hybrid DFT (HSE06) predicts that scheelite strontium tungstate (I4<sub>1</sub>/a) ((110) in-plane biaxial strain of -3.6%) has a volume of 14 Å³/atom.
M06-2X predicts that tetragonal GeSc<sub>2</sub>Te<sub>4</sub> (I-4) (fixed GeIn<sub>2</sub>Te<sub>4</sub> cell) has a computed VBM–CBM gap of 2.6 eV.
HSE03 gives tetragonal TiZnCd2 (P4/mmm) a volume of 18 Å³/atom.
DFT (LDA) gives cubic titanium monosilicide (Pm-3m) (remark: doubtful: the cell is unstable against strain in DFT) an elastic constant C<sub>11</sub> of -77.80 GPa, an elastic constant C<sub>12</sub> of 238.1 GPa and an elastic constant C<sub>44</sub> of -119.6 GPa.
r2SCAN+D3(BJ) predicts that C2H6Cl2SO (P21) (at 6 GPa) has a computed VBM–CBM gap of 2.8 eV.
DFT (r2SCAN) predicts that cubic Cd<sub>6</sub>TiO<sub>8</sub> (Fm-3m) (external pressure of 2 GPa) has a harmonic mean of the directional hole effective masses of 0.872 mₑ.
DFT (LDA) predicts that Pd3Sn (Fm-3m) has a density of states within about 0.2 eV of the Fermi energy of 0.411 states/eV per atom and a mean magnitude of the group velocity on the Fermi surface of 8.463 10⁵ m/s.
DFT (r2SCAN) predicts that a 2D sheet of indium(III) chloride has a computed lowest direct bandgap of 4.632 eV.
rVV10 predicts that triclinic C<sub>24</sub>H<sub>12</sub>Cl<sub>6</sub> (P-1) has a bulk elastic modulus of 11 GPa.
r2SCAN+D3(BJ) gives Ga4Al4TeSe7 (P3m1) (+0.75% biaxial strain in the (0001) plane) a unit-cell parameter a of 3.817 angstrom, a unit cell dimension c of 32.51 angstrom, a theoretical density of 4.321 g/cc, a mean nearest-neighbour (NN) spacing of 2.471 angstrom, a shortest Ga–neighbor distance in the first coordination shell of 2.420 angstrom and a longest Ga bond length in the first coordination shell of 2.594 angstrom.
PBEsol+DMFT gives trigonal Na<sub>2</sub>LiMnH<sub>6</sub> (P-3m1) a highest long-lived on-site d-electron moment in the paramagnetic (PM) phase of 2.209 μB and a maximum equal-time d-shell moment of 2.490 μB.
r2SCAN+D3(BJ) predicts that monoclinic C<sub>10</sub>H<sub>8</sub>N<sub>2</sub>Te<sub>2</sub> (P2<sub>1</sub>/c) has an effective mass of electrons of 1.93 mₑ.
PBEsol+SOC predicts that tetragonal SrVNiAs<sub>2</sub> (I-4m2) has a density of states within about 0.2 eV of the Fermi energy of 0.494 states/eV per atom, a maximum atom-resolved spin moment of 1.089 μB and a maximum on-site orbital magnetic moment (absolute value) of 0.009 μB.
hybrid DFT (HSE06) predicts that Ba3Mn2FeO9 (P3m1) (+1.5% biaxial strain in the (0001) plane) has a magnetic moment per atom of 0.3 μB/atom.
DFT (PBEsol) gives tetragonal Ga<sub>3</sub>BP<sub>4</sub> (P-4m2) (atomic ordering with Pmm2 symmetry) an energy relative to the ordered P-4m2 structure of 0.046 meV per atom.
PET-OMat-S (machine-learned potential) gives tetragonal Nb<sub>7</sub>Mn (I4/mmm) an E<sub>f</sub> of 0.0 eV atom⁻¹.